Simulation summary

compound, symmetry, case, method, remark, result
Sr2TiSnO6, #123, fixed Ba2TiSnO6 cell, MACE-MPA-0 (machine-learned potential), -, elastic constant C44 80.38 GPa; Poisson's ratio (Hill average) 0.218; longitudinal speed of sound in a polycrystal 6.457 km/s; transverse speed of sound in a polycrystal 3.876 km/s; elastic Debye temperature 531.7 K
Tl2O3, #167, -, LDA, doubtful, elastic constant C44 31.95 GPa; Poisson's ratio (Hill average) 0.368; longitudinal speed of sound in a polycrystal 4.106 km/s; transverse speed of sound in a polycrystal 1.875 km/s; elastic Debye temperature 260.0 K
Ge5Si7, P3m1, -, MACE-MPA-0 (machine-learned potential), -, elastic constant C44 41.87 GPa; Poisson's ratio (Hill average) 0.253; Vickers hardness (empirical estimate) 7.224 GPa; longitudinal speed of sound in a polycrystal 6.352 km/s; transverse speed of sound in a polycrystal 3.654 km/s; elastic Debye temperature 433.7 K
Pd5Hg, P3m1, -, PET-OMAD-S (machine-learned potential), -, elastic constant C44 35.91 GPa; Poisson's ratio (Hill average) 0.410; longitudinal speed of sound in a polycrystal 4.067 km/s; transverse speed of sound in a polycrystal 1.591 km/s; elastic Debye temperature 215.8 K
Al2NP, R3m, -, r²SCAN, -, elastic constant C44 57.68 GPa
Co3Ni2Pd, P-3m1, -, SevenNet-l3i5 (machine-learned potential), -, elastic constant C44 69.72 GPa; Poisson's ratio (Hill average) 0.360; longitudinal speed of sound in a polycrystal 6.158 km/s; transverse speed of sound in a polycrystal 2.880 km/s; elastic Debye temperature 425.1 K
PbFe2SnO6, #146, -, PET-OMat-S (machine-learned potential), -, elastic constant C44 42.56 GPa; Poisson's ratio (Hill average) 0.321; longitudinal speed of sound in a polycrystal 5.303 km/s; transverse speed of sound in a polycrystal 2.721 km/s; elastic Debye temperature 390.3 K
Cd2HgS3, #156, -, Stillinger-Weber (force field), -, elastic constant C44 32.01 GPa; Poisson's ratio (Hill average) 0.266; longitudinal speed of sound in a polycrystal 4.365 km/s; transverse speed of sound in a polycrystal 2.464 km/s; elastic Debye temperature 279.3 K
TiSiC2, P3m1, -, PET-OMat-S (machine-learned potential), -, elastic constant C44 36.13 GPa; Poisson's ratio (Hill average) 0.319; longitudinal speed of sound in a polycrystal 8.809 km/s; transverse speed of sound in a polycrystal 4.545 km/s; elastic Debye temperature 664.4 K
WMoS2Te2, P-6m2, -, rVV10, doubtful, elastic constant C44 16.18 GPa; Poisson's ratio (Hill average) 0.310
MgCdHgS3, #156, -, PET-MAD-S 1.6 (machine-learned potential), -, elastic constant C44 14.10 GPa; Poisson's ratio (Hill average) 0.375; longitudinal speed of sound in a polycrystal 4.014 km/s; transverse speed of sound in a polycrystal 1.793 km/s; elastic Debye temperature 206.7 K
RuRhAl2, #123, -, MACE-MPA-0 (machine-learned potential), -, elastic constant C44 127.7 GPa; Poisson's ratio (Hill average) 0.230; longitudinal speed of sound in a polycrystal 6.954 km/s; transverse speed of sound in a polycrystal 4.116 km/s; elastic Debye temperature 569.7 K